Calculated properties

[HSEsol] AuCu2Sn4, (0001)-cut slab, about 9 Å thick (on the ordered crystal's own axes): density of states within about 0.2 eV of the Fermi level = 0.379 states/eV per atom
[GGA-PBEsol] In4AlN5 (I-4m2): formation energy = -0.24 eV per atom
[r²SCAN] Rb2PdAgF6 (I4/mmm, tetragonal), point defect Ag(i)^{×}, 30-atom cell: density of states within about 0.4 eV of the Fermi level = 0.174 states/eV per atom
[r²SCAN+D3(BJ)] ordered Hf0.8Ti0.2S0.2Se1.8 (Cm, monoclinic): formation energy = -1.52 eV per atom
[vdW-DF-cx] NbO2 (P21/c), (001) surface, 10.1 Å film (remark: doubtful: it includes the strain energy of another functional's geometry): surface energy = 1.22 J/m²
[GGA-PBEsol] Mg2AuAg (Fm-3m, cubic), point defect Pd(Au), 1 in 16 (remark: doubtful): density of states within about 0.4 eV of the Fermi level = 0.265 states/eV per atom
[PET-OMat-S (machine-learned potential)] Ge9Si5 (Cm, monoclinic), point defect Si(Ge)^{×} (site 8 of 9), 42-atom cell, Si-rich: formation energy = 0.05 eV
[GGA-PBEsol] ZrCo6Si6 (P6/mmm, hexagonal): lowest optical phonon at the zone centre (negative if imaginary) = -97.39 cm⁻¹
[PET-OMat-S (machine-learned potential)] PdCr2Te4 (I4_1/amd, tetragonal), point defect Mn(Cr), 1 in 8: substitution energy = -0.24 eV
[HSE06] ordered In0.5Al0.5As0.5Sb0.5 (P3m1, trigonal), point defect As(Sb)^{×} (next to 4 In), 32-atom cell, from the pure elements (remark: doubtful: it includes the strain energy of another functional's geometry): formation energy = -0.47 eV
[optPBE-vdW] ZrAuGa(11-20) surface (P6_3mc, hexagonal), 4.4 Å film: work function = 4.63 eV
[r²SCAN+rVV10] CoAg2Cu (Pmm2), Mn substituting for Cu, 25% Mn: largest spin moment on one atom = 4.120 μB
[r²SCAN+D3(BJ)] C3Se2Cl4 (P21/m), neutral Cl vacancy (site 3 of 3), 36-atom cell, from the pure elements: formation energy = 2.77 eV
[GGA-PBEsol] Mn5Fe, (010)-cut slab, about 11 Å thick, with Cr for the outermost Mn (remark: doubtful): net magnetic moment = 0.02 μB per atom
[r²SCAN] VW3CN3 (P3m1, trigonal), point defect N(i)^{×}, 32-atom cell: density of states within about 0.4 eV of the Fermi level = 0.310 states/eV per atom
[PBEsol+D3(BJ)] Bi4STe2Se3 (Cm) (remark: doubtful: it includes the strain energy of another functional's geometry): energy of mixing from Bi4STe5 and Bi4SSe5 in the Cm structure = 7.655 meV/atom
[r²SCAN] Mg2Cd3ZnSe6 (Cm, monoclinic), point defect Ag(Cd) (site 2 of 3), 1 in 9: lattice constant a = 15.67 Å, lattice constant b = 4.188 Å, lattice constant c = 10.15 Å, mean distance from the doped site to its 4 nearest neighbours = 2.626 Å, change in volume per atom = -0.538 %
[PET-OMAD-S (machine-learned potential)] ordered CuCNSe0.5S0.5 (Cm, monoclinic): bulk modulus = 49 GPa
[r²SCAN] TiV3Pd8 (C2/m): density = 10.14 g/cm³, mean distance to the nearest neighbour = 2.647 Å, lattice constant a = 9.093 Å, lattice constant b = 8.335 Å, lattice constant c = 4.648 Å, β of the conventional cell = 102.1 °
[BEEF-vdW] CrWN2 (R3m), (11-20) surface, 8.5 Å film (remark: not the ground state; doubtful: it includes the strain energy of another functional's geometry): surface energy = 2.03 J/m²
[GGA-PBEsol] Sc3AsS2 (P-3m1, trigonal): density of states within about 0.2 eV of the Fermi level = 0.432 states/eV per atom, shear modulus (Hill average) = 60.30 GPa, Young's modulus (Hill average) = 151.2 GPa, elastic constant C11 = 177.8 GPa, elastic constant C12 = 54.05 GPa, elastic constant C13 = 75.11 GPa
[r²SCAN+rVV10] MnCoNiSe3 (P2_1/m, monoclinic), nanosheet, 2 layers (remark: doubtful): density of states within about 0.2 eV of the Fermi level = 0.444 states/eV per atom, spin polarisation near the Fermi level = 50.92 %, largest spin moment on one atom = 3.801 μB
[GGA-PBEsol] Zn2Sn2GeO8(100) surface (C2/m, monoclinic), 15.6 Å film: electron affinity = 5.55 eV
[GGA-PBEsol] C15 ZrFe2 (Fd-3m), neutral Zr-on-Fe antisite, 24-atom cell: density of states within about 0.4 eV of the Fermi level = 1.040 states/eV per atom, spin polarisation near the Fermi level = -14.57 %, net spin moment of the cell = 19.05 μB, largest spin moment on one atom = 1.581 μB